Relaxed structures from a DFT study of interstitial Ga near the interface of amorphous HfO2 on amorphous InGaZn4O7

They can include metastable forms and reference structures, such as a clean host or a free molecule. Learned potentials proposed many of the starting structures, and made any amorphous part.

A periodic cell (Ga11Hf40In11O157Zn44), relaxed in r2SCAN:
263
Lattice="11 0 0 0 11 0 0 0 26.5684" pbc="T T T"
O 4.436 8.668 0.164
O 2.87 6.539 0.609
O 0.202 7.347 0.609
O 6.955 9.112 0.706
In 1.517 2.526 0.87
Zn 8.658 5.578 0.863
Zn 2.015 8.28 0.857
O 9.68 9.557 0.934
O 7.235 4.325 1.016
O 1.852 10.132 1.049
Zn 0.021 10.905 0.969
Zn 5.104 2.138 1.401
O 5.278 0.261 1.529
O 1.456 4.502 1.47
In 7.889 10.705 1.619
Zn 3.401 10.872 1.992
O 10.899 1.554 2.057
Zn 3.884 5.907 2.101
Zn 6.701 7.884 2.102
O 4.736 3.827 2.247
Zn 10.056 8.008 2.217
O 2.692 1.766 2.417
O 8.49 6.859 2.404
Zn 6.395 4.862 2.624
O 5.522 6.605 2.718
O 7.935 1.375 2.769
Ga 9.403 2.373 2.943
O 9.759 4.139 2.952
Zn 0.67 4.816 3.146
O 7.181 9.544 3.427
Zn 1.077 1.605 3.672
O 10.957 6.543 3.718
In 3.477 3.378 3.797
O 3.048 5.527 3.832
O 3.87 10.45 3.872
O 10.197 9.147 3.97
Zn 5.73 10.615 3.971
In 8.954 5.685 4.144
O 1.483 3.397 4.433
O 7.07 4.729 4.485
O 2.141 8.277 4.643
O 10.056 1.8 4.684
Zn 10.081 10.914 4.725
Ga 0.337 7.932 4.82
Zn 8.224 8.844 4.843
O 4.783 2.275 4.979
O 1.281 0.207 5.106
Ga 3.243 6.802 5.102
Ga 2.735 9.964 5.166
Zn 6.319 3.269 5.423
Zn 6.312 6.126 5.735
O 8.107 7.111 5.655
O 4.849 7.371 5.749
Zn 0.939 4.609 5.902
O 9.955 4.946 5.944
O 8.834 10.292 6.139
O 5.976 10.811 6.107
Zn 9.539 3.033 6.151
O 2.234 5.968 6.52
Zn 4.589 1.218 6.565
Ga 1.133 1.361 6.591
O 10.955 7.875 6.61
O 7.711 2.38 6.681
Zn 5.313 8.979 6.749
Ga 7.579 0.468 6.85
O 5.421 4.638 6.878
O 3.392 9.632 6.862
O 0.436 2.998 7.008
In 9.373 6.525 7.343
O 2.801 1.167 7.378
Zn 10.22 9.55 7.455
Zn 3.76 5.253 7.637
O 0.027 0.329 7.669
Zn 1.548 7.279 7.984
O 7.828 5.356 8.207
O 5.223 1.98 8.346
O 6.306 8.297 8.318
In 6.601 3.607 8.367
Ga 2.627 10.423 8.424
O 7.601 0.221 8.667
Zn 0.698 3.944 8.744
O 10.956 5.789 8.721
O 9.351 8.368 8.793
O 1.343 9.085 8.79
O 2.655 4.123 8.947
O 3.384 6.872 8.95
Zn 3.327 2.298 9.116
Ga 0.218 0.977 9.393
Zn 4.601 8.314 9.434
Zn 5.706 0.538 9.539
In 6.766 6.428 9.61
O 4.163 10.216 9.569
O 2.01 0.728 9.794
O 10.714 2.657 9.809
In 7.66 9.336 9.791
O 5.361 4.876 10.015
O 10.045 10.96 10.348
Zn 8.253 1.322 10.405
O 7.376 3.089 10.389
In 10.919 9.024 10.386
In 3.342 5.462 10.534
Ga 10.322 5.981 10.454
O 6.051 7.981 10.833
O 8.481 6.16 10.9
O 4.083 2.08 10.971
O 6.863 0.004 11.052
O 0.532 7.188 11.122
Zn 5.6 3.313 11.346
O 8.923 8.934 11.514
In 3.34 10.985 11.492
Zn 8.45 4.269 11.583
O 10.456 4.586 11.68
Zn 10.795 2.652 11.765
O 1.588 9.807 11.912
O 2.294 4.582 12.12
O 3.738 6.887 12.135
Zn 2.097 7.968 12.181
O 9.094 1.636 12.284
Zn 9.403 10.684 12.262
Zn 2.783 2.652 12.389
Zn 8.345 7.414 12.552
Ga 5.195 7.958 12.573
O 4.72 9.743 12.568
Zn 6.387 10.804 12.921
O 1.039 1.836 12.963
O 5.162 4.02 13.138
Zn 0.569 5.476 13.069
O 3.756 0.966 13.416
O 6.584 7.046 13.407
O 8.208 4.133 13.523
Zn 3.503 5.122 13.642
Zn 1.07 10.888 13.69
O 6.569 1.637 13.768
O 1.428 7.131 13.788
Ga 8.296 2.308 13.861
Zn 6.51 5.102 13.942
O 9.598 6.689 13.872
O 10.239 9.995 13.861
Zn 10.792 8.15 14.331
O 7.19 9.616 14.261
O 2.982 3.209 14.398
O 10.953 4.283 14.619
Zn 4.109 10.284 14.58
Hf 4.837 2.254 14.674
O 4.558 8.227 14.719
O 2.221 9.743 14.868
Hf 1.161 2.711 14.979
O 9.356 1.55 15.165
Hf 9.308 5.281 15.328
Hf 2.623 7.734 15.424
Hf 8.77 10.346 15.357
O 3.14 5.773 15.452
Hf 6.536 7.859 15.524
O 1.021 0.874 15.597
O 7.289 5.906 15.592
O 4.791 0.695 15.999
O 5.135 3.783 16.032
O 8.499 8.365 16.092
O 8.231 3.773 16.207
O 0.691 7.973 16.158
O 7.559 0.492 16.512
O 10.282 10.015 16.604
O 1.866 3.329 16.803
Hf 1.349 10.291 16.861
O 5.422 6.587 17.018
O 5.918 9.118 17.01
Hf 3.42 4.644 17.13
O 9.857 6.051 17.099
Hf 8.77 2.081 17.207
O 2.945 8.787 17.19
Hf 6.641 4.731 17.368
Hf 10.124 8.059 17.447
Hf 5.88 0.086 17.653
O 1.992 0.702 18.085
O 10.291 3.539 18.05
Hf 4.513 7.933 18.206
O 10.207 1.04 18.252
O 7.273 2.874 18.304
O 3.017 6.242 18.33
Hf 0.938 2.309 18.501
O 4.925 4.279 18.5
O 0.371 9.405 18.639
O 7.736 5.834 18.73
O 8.792 8.679 18.904
O 7.549 0.304 18.973
O 4.765 9.892 18.963
O 5.111 1.499 19.194
O 2.353 3.808 19.216
Hf 9.628 5.146 19.172
O 0.322 6.843 19.315
Hf 9.42 10.62 19.558
O 5.667 7.422 19.849
Hf 4.217 3.232 20.083
Hf 1.883 5.689 20.09
Hf 7.269 1.999 20.283
O 8.698 3.679 20.319
Hf 7.703 7.692 20.287
Hf 1.119 8.79 20.369
O 0.65 1.99 20.495
O 2.798 7.583 20.639
O 2.445 10.325 20.628
Hf 4.42 10.973 20.564
O 9.064 1.174 20.777
O 10.974 4.689 20.764
O 9.037 6.43 20.948
O 5.955 3.441 21.046
O 10.928 10.347 21.047
O 3.413 1.663 21.24
O 3.586 4.99 21.212
O 8.398 9.529 21.269
O 6.247 0.53 21.398
Hf 10.024 2.823 21.555
Hf 4.744 7.39 21.72
Hf 1.614 0.772 21.843
O 4.822 9.462 21.871
O 0.042 8.018 22.081
O 6.786 7.939 22.16
O 1.443 5.972 22.307
Hf 10.254 5.974 22.515
O 7.998 2.614 22.569
Hf 6.733 10.006 22.655
O 1.673 3.176 22.783
O 5.71 5.903 22.768
O 10.824 1.11 22.918
Hf 6.558 4.088 22.894
Hf 10.014 9.877 22.897
Hf 2.872 4.617 23.117
O 1.608 9.821 23.121
O 10.368 4.014 23.299
O 8.265 5.494 23.431
O 3.676 7.526 23.431
O 4.561 3.46 23.457
Hf 1.635 7.737 23.502
O 8.382 10.915 23.52
O 8.905 8.288 23.8
O 2.354 1.134 23.889
O 5.866 0.658 24.103
Hf 7.16 7.104 24.2
Hf 0.464 2.433 24.382
Hf 4.262 1.73 24.549
O 0.019 6.79 24.486
O 6.162 8.95 24.477
Hf 7.863 1.528 24.614
O 7.007 3.432 24.794
O 2.473 5.828 24.752
Zn 9.019 4.269 24.926
O 10.768 9.778 24.852
Hf 1.886 10.499 25.137
O 9.591 2.309 25.171
O 2.158 8.466 25.343
O 5.666 6.128 25.422
Hf 3.998 7.206 25.529
O 1.587 3.592 25.584
O 3.782 0.034 25.668
Hf 9.871 8.158 25.721
O 8.276 6.985 25.919
O 0.843 1.036 26.031
Hf 5.674 10.151 26.138
O 4.598 2.758 26.181
Zn 5.919 4.297 26.215
O 7.36 0.545 26.269
O 10.137 4.91 26.344
Hf 1.04 5.529 26.31

A periodic cell (Ga23Hf80In22O314Zn88, charge +3), relaxed in HSE06:
527
Lattice="11 11 0 -11 11 0 0 0 26.5684" pbc="T T T"
O -6.619 8.659 0.125
O 4.322 8.65 0.18
O 2.896 6.536 0.636
O -0.006 7.19 0.584
O 2.925 17.531 0.643
O 0.111 18.288 0.561
In 1.551 2.562 0.781
O 6.819 8.905 0.824
Zn 2.396 8.426 0.883
O -1.381 9.52 0.922
In 1.495 13.451 0.861
O -1.292 20.564 0.909
O -4.276 9.019 0.956
Zn 0.053 10.81 1.036
Zn -10.844 10.857 1.03
O -3.771 16.051 1.015
Ga -3.807 18.043 1.035
Zn -3.72 7.133 1.124
Zn -1.807 16.03 1.162
O -4.88 5.555 1.328
O 1.365 4.514 1.402
Zn -8.172 8.407 1.437
Zn 5.855 12.777 1.392
O 1.363 15.443 1.397
O -9.138 10.029 1.48
O 5.198 10.924 1.495
Zn -5.162 13.048 1.52
O 1.747 10.002 1.556
In 7.933 10.499 1.57
In -3.106 10.613 1.618
O -5.747 11.143 1.579
O -0.118 1.65 1.972
Zn 4.105 5.863 1.977
O -0.155 12.544 2.044
Zn 4.374 17.052 1.974
Zn 3.344 10.961 2.11
Zn -7.641 11.102 2.109
Zn -0.911 7.954 2.204
Zn -0.792 19.034 2.19
O 5.696 6.927 2.288
O 7.804 12.41 2.303
O -3.274 12.607 2.349
O -5.995 14.864 2.339
O -2.337 17.831 2.308
O -8.355 12.906 2.438
Zn 5.56 8.935 2.455
Zn -5.486 9.152 2.542
O 2.654 12.779 2.46
O 5.415 14.184 2.608
Ga -1.71 2.354 2.739
O -2.122 4.117 2.683
Zn -4.104 4.365 2.684
O -2.632 7.246 2.803
O -1.499 15.123 2.841
Zn -4.508 16.017 2.821
O -6.806 7.827 2.881
Ga -1.678 13.334 2.859
Zn 1.316 5.181 3.167
Zn 1.418 16.112 3.175
O 7.05 9.839 3.541
O -3.934 9.985 3.577
O 3.42 16.409 3.597
Zn 0.973 1.829 3.658
O 3.244 5.599 3.709
O 0.016 6.487 3.697
Zn 1.008 12.774 3.709
In 3.724 14.196 3.702
In -7.364 14.291 3.739
O 0.137 17.498 3.691
O 4.077 10.174 3.856
O -0.781 20.131 3.94
O -0.742 9.144 3.955
O -7.025 10.598 3.987
In -2.03 5.689 4.137
In -1.895 16.73 4.165
Zn 5.748 11.121 4.338
Zn -5.23 11.251 4.338
O 1.649 3.541 4.396
O 1.72 14.486 4.396
O -1.045 1.854 4.478
Zn -2.816 8.665 4.455
O -3.958 4.825 4.625
O 2.191 8.227 4.634
O -1.035 12.795 4.565
O -3.853 15.873 4.593
Ga 3.586 18.025 4.611
O 2.178 19.36 4.594
Zn 10.187 10.935 4.722
Ga 0.37 7.918 4.804
Zn 8.204 8.927 4.79
Zn -0.86 10.888 4.769
Ga 0.408 18.938 4.792
O -5.969 13.16 4.887
O 4.959 12.953 4.993
Ga 3.36 6.803 5.106
Ga 2.788 9.93 5.12
O -9.734 11.305 5.067
O 1.378 11.256 5.07
Ga -8.258 10.034 5.155
Zn 6.304 14.287 5.46
Zn -4.574 14.357 5.492
O -2.72 18.192 5.608
O -2.768 7.167 5.677
O 4.986 7.325 5.726
O -5.965 7.388 5.685
Zn 0.934 4.619 5.903
O -1.031 4.924 5.874
Zn 1.06 15.66 5.89
O -0.954 15.953 5.911
Zn -1.486 3.018 6.08
Zn -4.53 6.105 6.065
O -2.137 10.359 6.127
O 8.894 10.364 6.099
Zn -1.39 14.038 6.129
Zn -4.484 17.14 6.116
O 6.026 10.771 6.333
O -5.02 10.904 6.328
O 2.383 17.08 6.251
O 2.3 5.95 6.427
Ga 1.173 1.347 6.628
O 0.062 7.875 6.611
Ga 1.231 12.31 6.627
O 0.066 18.912 6.584
Zn -5.651 8.994 6.737
Zn -6.338 12.377 6.685
O -3.227 13.42 6.715
O 7.735 13.368 6.703
Zn 4.683 12.222 6.766
O 0.433 2.977 6.934
Zn 5.276 8.927 6.855
O -7.696 9.514 6.868
O 3.345 9.572 6.858
Ga -3.334 11.499 6.921
Ga 7.658 11.472 6.944
O 0.507 13.964 6.902
O -5.663 15.478 6.859
O 5.338 15.471 6.87
In -1.594 6.546 7.333
O -8.147 12.139 7.339
In -1.54 17.56 7.341
Zn -0.829 9.546 7.386
O 2.869 12.137 7.433
Zn -0.751 20.553 7.422
Zn 3.694 16.279 7.488
Zn 1.978 18.641 7.568
O 0.059 0.329 7.679
Zn 3.725 5.2 7.652
O 0.108 11.284 7.671
Zn 1.771 7.475 7.813
O -3.41 16.548 7.939
O -3.385 5.501 8.005
O -4.675 8.357 8.343
O 6.258 8.294 8.418
Ga -8.33 10.465 8.443
In 6.555 14.642 8.421
In -4.428 14.667 8.427
Ga 2.674 10.431 8.474
O -5.786 13.04 8.459
O 5.261 12.977 8.484
Zn 0.623 3.89 8.731
O -0.251 5.637 8.717
O 7.692 11.222 8.744
O -3.341 11.267 8.727
Zn 0.656 14.881 8.704
O -0.318 16.559 8.725
O -1.63 19.376 8.743
O 3.424 6.845 8.836
O -1.64 8.38 8.757
O 3.469 17.902 8.85
O 1.405 20.131 8.779
O 1.424 9.094 8.858
O 2.619 15.147 8.888
O 2.587 4.125 8.983
Zn -7.687 13.334 9.217
Zn 3.325 13.341 9.185
Ga 0.238 0.933 9.423
Ga 0.246 11.92 9.411
Zn -6.369 8.353 9.454
In -4.257 6.449 9.622
O 4.179 10.215 9.632
O -6.818 10.254 9.585
Zn -5.267 11.54 9.566
Zn 5.733 11.508 9.641
In -4.259 17.488 9.61
Zn 4.55 8.283 9.7
O -0.323 2.598 9.818
In 7.702 9.337 9.833
In -3.328 9.351 9.799
O -8.955 11.781 9.782
O 2.037 11.755 9.816
O -0.299 13.591 9.794
O -5.659 15.928 10.023
O 5.346 15.896 10.014
In -0.122 8.97 10.307
O -0.924 10.903 10.349
In -0.057 19.957 10.313
O 10.122 10.894 10.383
Zn -2.753 12.353 10.42
Zn 8.269 12.359 10.43
O -3.654 14.13 10.386
O 7.376 14.129 10.398
In 3.299 16.51 10.445
In 3.297 5.529 10.512
Ga -0.709 5.939 10.458
Ga -0.7 16.929 10.456
O -4.936 7.987 10.843
O -2.555 17.115 10.84
O -2.552 6.118 10.874
O 6.223 8.041 10.93
O -6.942 13.105 11.049
O 4.074 13.097 11.019
O 0.565 18.129 11.021
O 0.502 7.168 11.063
O -4.12 10.998 11.071
O 6.934 11.005 11.104
Zn -5.442 14.359 11.372
Zn 5.573 14.352 11.358
O -2.084 8.894 11.489
In -7.659 10.99 11.527
In 3.316 11.017 11.54
O -2.001 19.876 11.493
Zn -2.549 4.266 11.633
O 3.74 7.32 11.614
Zn -2.562 15.272 11.605
O -0.528 4.572 11.701
O -0.568 15.562 11.701
Zn -0.231 2.629 11.778
Zn -0.222 13.632 11.755
O -9.397 9.819 11.911
O 1.555 9.9 11.961
Zn 2.024 8.045 12.124
O 2.31 15.611 12.071
O 3.721 17.911 12.064
O 2.401 4.7 12.201
Zn -1.573 10.649 12.238
Zn 2.065 18.963 12.154
Zn 9.435 10.634 12.259
O -1.926 12.619 12.271
O 9.092 12.613 12.309
Zn -8.24 13.687 12.432
Zn 2.757 13.689 12.409
Zn -2.677 7.393 12.547
Zn -2.729 18.398 12.502
Ga -5.825 7.95 12.565
Ga 5.171 8.035 12.602
O -6.288 9.733 12.565
O 4.742 9.835 12.62
Zn -4.637 10.792 12.928
O 1.032 1.854 12.982
Zn 6.416 10.832 12.964
O 1.017 12.877 12.991
Zn 0.555 5.487 13.099
Zn 0.575 16.442 13.061
O -5.869 15.009 13.191
O 5.159 15.028 13.162
O -4.439 7.043 13.41
O 6.523 7.035 13.411
O -7.246 11.938 13.453
O 3.703 12.012 13.454
O -2.832 15.107 13.525
O -2.795 4.121 13.561
Zn 3.497 16.137 13.61
O 1.451 7.16 13.733
Zn -9.947 10.869 13.696
Zn 1.033 10.912 13.717
O -4.462 12.616 13.791
O 6.56 12.649 13.806
Ga -2.74 13.282 13.841
O -1.478 17.672 13.849
O 1.382 18.128 13.753
Zn 3.477 4.97 13.851
O -1.411 6.672 13.873
O -0.803 9.992 13.873
Ga 8.291 13.293 13.881
Zn -4.514 16.102 13.948
O -0.79 20.988 13.909
Zn -4.491 5.101 13.968
Zn -0.231 8.15 14.31
O -3.849 9.61 14.293
O 7.19 9.603 14.296
Zn -0.276 19.113 14.32
O 2.964 14.254 14.418
O 2.935 3.136 14.454
O 4.501 8.167 14.633
Zn -6.918 10.257 14.598
Zn 4.066 10.318 14.59
O -0.069 15.28 14.627
O -0.067 4.288 14.651
O -6.474 8.209 14.712
Hf -6.185 13.209 14.717
Hf 4.814 13.275 14.677
O -8.809 9.736 14.879
O 2.196 9.771 14.918
Hf 1.092 2.674 15.019
Hf 1.152 13.727 14.995
O -1.72 12.524 15.163
O 9.328 12.565 15.213
Hf -1.743 16.26 15.296
Hf -1.716 5.284 15.36
Hf 2.579 7.742 15.404
Hf -2.265 10.345 15.372
Hf 8.765 10.314 15.42
O 3.111 16.782 15.437
Hf 2.572 18.727 15.391
O 3.039 5.768 15.547
Hf -4.496 7.862 15.521
Hf 6.529 7.858 15.509
O -3.732 5.918 15.613
O -10.043 11.838 15.613
O 0.963 11.898 15.628
O -3.755 16.898 15.594
O -6.226 11.673 16.037
O 4.772 11.712 16.005
O 5.114 14.797 16.046
O 0.638 7.949 16.125
O -2.53 8.36 16.105
O -5.942 14.779 16.064
O 0.64 18.951 16.135
O -2.525 19.342 16.121
O -2.835 14.765 16.199
O -2.803 3.795 16.253
O -0.749 10.01 16.611
O -3.454 11.457 16.583
O 7.551 11.468 16.571
O -0.755 20.983 16.708
O 1.793 3.304 16.837
O 1.847 14.336 16.83
Hf -9.69 10.247 16.872
Hf 1.307 10.29 16.872
O -5.631 6.556 17.026
O 5.39 6.578 17.015
O -5.121 9.091 17.033
O 5.849 9.115 16.97
Hf 3.392 15.661 17.113
O -1.223 17.006 17.07
Hf 3.345 4.632 17.219
O -1.177 6.042 17.151
O 2.905 8.741 17.19
O -8.083 8.756 17.159
Hf -2.261 13.09 17.192
Hf 8.728 13.096 17.234
Hf -4.413 4.729 17.381
Hf -0.917 8.058 17.435
Hf -4.414 15.72 17.351
Hf -0.868 18.978 17.492
Hf -5.151 11.056 17.687
Hf 5.835 11.074 17.65
O -0.757 14.505 18.034
O -0.77 3.517 18.097
O -9.096 11.673 18.102
O 1.939 11.696 18.102
Hf -6.532 7.93 18.183
Hf 4.486 7.919 18.183
O -0.881 1.034 18.326
O -0.867 12.024 18.286
O -3.757 13.844 18.306
O 7.224 13.86 18.335
O 2.965 17.23 18.35
O 3.001 6.234 18.439
Hf 0.883 2.285 18.529
Hf 0.893 13.301 18.509
O -6.103 15.275 18.519
O 4.864 15.254 18.51
O 0.345 9.36 18.626
O -3.317 16.84 18.74
O 0.446 20.261 18.651
O -3.323 5.827 18.767
O -2.232 8.642 18.935
O -2.222 19.649 18.937
O -6.306 9.887 18.984
O 4.743 9.868 18.962
O 7.444 11.271 19.035
O -3.537 11.232 19.05
O 2.327 3.802 19.218
Hf -1.453 5.11 19.211
O -5.893 12.49 19.23
O 5.075 12.483 19.227
Hf -1.428 16.104 19.158
O 0.176 17.661 19.214
O 2.272 14.792 19.258
O 0.323 6.828 19.405
Hf -1.647 10.603 19.558
Hf 9.294 10.611 19.58
O -5.386 7.424 19.843
O 5.586 7.381 19.872
Hf -6.803 14.234 20.103
Hf 4.144 14.223 20.09
Hf 1.808 16.68 20.065
Hf 1.835 5.643 20.167
Hf -3.356 18.623 20.246
Hf -3.354 7.667 20.288
Hf -3.789 12.969 20.286
Hf 7.158 12.987 20.313
O -2.362 14.614 20.348
O -2.39 3.639 20.397
Hf 1.046 8.714 20.372
Hf 1.101 19.882 20.447
O 0.578 2.012 20.526
O 0.577 12.962 20.51
O 2.399 10.25 20.595
O -8.608 10.387 20.647
Hf 4.357 10.946 20.558
Hf -6.637 10.99 20.58
O 2.695 18.579 20.661
O -0.096 4.667 20.784
O 2.691 7.505 20.813
O -2.014 12.114 20.828
O -0.108 15.644 20.788
O 8.928 12.129 20.866
O -2.045 17.37 20.94
O -2.043 6.391 20.969
O -0.136 10.282 21.042
O -0.18 21.377 21.039
O -5.073 14.43 21.09
O 5.844 14.388 21.138
O 3.305 12.625 21.172
O -7.661 12.705 21.166
O 3.54 15.996 21.202
O 3.529 4.899 21.313
O -2.663 9.494 21.306
O 8.309 9.506 21.295
O -4.847 11.54 21.471
O 6.145 11.5 21.46
Hf -1.041 2.744 21.576
Hf -1.039 13.759 21.574
Hf 4.685 7.347 21.737
Hf -6.322 7.367 21.675
Hf 1.554 11.692 21.783
O -6.28 9.437 21.891
O 4.764 9.397 21.856
Hf -9.42 11.825 21.886
O -0.074 18.97 22.044
O -0.032 7.922 22.094
O 6.737 7.887 22.153
O -4.304 7.965 22.173
O 1.368 16.936 22.306
O 1.381 5.836 22.419
Hf -0.785 16.904 22.448
Hf -0.826 5.888 22.506
Hf 6.659 9.954 22.628
O -3.066 13.559 22.648
O -5.268 5.878 22.66
Hf -4.392 10.017 22.699
O 7.819 13.545 22.709
Hf -1.112 9.808 22.843
O 1.6 3.039 22.87
O 5.675 5.891 22.884
O -0.188 12.091 22.933
O 1.699 14.217 22.875
Hf -4.479 15.047 22.937
Hf -1.075 20.899 22.876
O -0.194 1.103 23.015
O -9.541 9.734 22.994
O 1.559 9.696 23.043
Hf 6.472 15.054 22.993
Hf 2.881 15.666 23.124
O -0.756 3.924 23.236
Hf 2.825 4.466 23.207
O -0.648 14.944 23.299
O -2.742 16.495 23.434
O 3.559 18.286 23.363
Hf 1.531 18.706 23.439
O -2.756 5.473 23.498
O 3.605 7.489 23.457
Hf 1.564 7.656 23.468
O -2.701 10.865 23.549
O 8.25 10.876 23.567
O -6.409 14.426 23.585
O -8.435 11.868 23.728
O 4.543 14.492 23.652
O -2.146 8.217 23.787
O 2.281 12.01 23.79
O -2.17 19.297 23.824
Hf -3.921 7.08 24.112
Hf -3.861 18.091 24.131
O -5.239 11.636 24.287
O 5.631 11.697 24.319
Hf 0.501 13.374 24.38
Hf 0.389 2.49 24.524
O -0.031 6.723 24.542
O -4.911 8.936 24.517
O 6.026 8.887 24.489
O -0.03 17.789 24.481
Hf -3.183 12.482 24.637
Hf 7.691 12.496 24.633
O 2.503 5.719 24.834
O -0.289 9.709 24.788
Zn -1.953 15.192 24.85
O 2.389 16.715 24.837
O -0.246 20.758 24.813
Zn -1.971 4.154 24.926
Hf -6.891 12.847 24.852
Hf 3.994 12.893 24.855
O -3.889 14.481 24.863
Hf 1.762 10.432 24.98
Hf -9.147 10.462 24.983
O 7.065 14.548 24.999
O -1.548 2.127 25.178
O -1.416 13.194 25.157
O 2.173 19.473 25.227
O -5.434 6.149 25.268
O 2.354 2.986 25.416
O 2.069 8.408 25.36
O 5.693 6.192 25.547
Hf -7.122 7.195 25.478
Hf 3.984 7.178 25.462
O 2.143 14.037 25.533
Hf -1.185 8.122 25.676
Hf -1.109 19.164 25.67
O -0.081 4.149 25.751
O 3.581 11.031 25.773
O -7.333 11.066 25.849
O -2.842 7.034 25.943
O 0.844 0.955 26.021
Hf 5.511 10.208 26.039
O -2.801 18.089 25.975
Hf -5.42 10.213 26.095
O 0.784 11.878 26.052
Zn -4.987 15.323 26.25
O -0.688 15.675 26.227
Hf 1.051 5.683 26.324
O -3.647 11.393 26.302
O 7.218 11.398 26.321
Zn 5.807 15.413 26.279
O -5.955 13.643 26.425
O 4.888 13.66 26.438
Hf 1.062 16.689 26.401
